At the ωB97M-V//ωB97X-D3(BJ) level, the gas-phase dissociative ionization e⁻ + Hf(NEt2)2 → Hf(NEt2)⁺ + NEt2 + 2 e⁻ (remark: not checked against measurements) shows a thermodynamic threshold (T = 0 K) of 9.48 eV.
According to PBE0-D3(BJ)//ωB97X-D3(BJ), the gas-phase dissociative ionization e⁻ + SnMe3(NHMe) → SnMe2(NHMe) + CH3⁺ + 2 e⁻ (remark: not checked against measurements) has a thermodynamic threshold (T = 0 K) of 12.71 eV.
At the B2GP-PLYP-D3(BJ)//ωB97X-D3(BJ) level, the gas-phase dissociative electron attachment e⁻ + HfCp2Cl2 → HfCpCl2 + Cp⁻ (remark: not checked against measurements) shows a thermodynamic threshold (T = 0 K) of 2.34 eV.
At the B2GP-PLYP-D3(BJ)//ωB97X-D3(BJ) level, the dissociation of an isolated SeOF<sub>3</sub> molecule into SeF<sub>3</sub> and O⁻ upon capture of a free electron (remark: not checked against measurements) shows a thermodynamic threshold (T = 0 K) of 1.19 eV.
At the ωB97M-V//ωB97X-D3(BJ) level, the gas-phase ion-pair formation e⁻ + Sn(SiMe3)Cl3 → Sn(SiMe3)Cl2⁺ + Cl⁻ + e⁻ (remark: not checked against measurements) shows a thermodynamic threshold (T = 0 K) of 7.10 eV.
According to B2GP-PLYP-D3(BJ)//ωB97X-D3(BJ), the gas-phase electron-impact dissociative ionization AsBr<sub>2</sub> + e⁻ → Br⁺ + AsBr + 2e⁻ (remark: not checked against measurements) has a thermodynamic threshold (T = 0 K) of 14.24 eV.
According to PBE0-D3(BJ)//ωB97X-D3(BJ), the gas-phase dissociative ionization e⁻ + ZnMe(OCH2CF3) → ZnMe + OCH2CF3⁺ (rearranged) + 2 e⁻ (remark: not checked against measurements) has a thermodynamic threshold (T = 0 K) of 11.74 eV.
At the r2SCAN-D4//ωB97X-D3(BJ) level, the gas-phase ion-pair formation e⁻ + GaI3 → GaI2⁺ + I⁻ + e⁻ (remark: not checked against measurements) shows a thermodynamic threshold (T = 0 K) of 7.23 eV.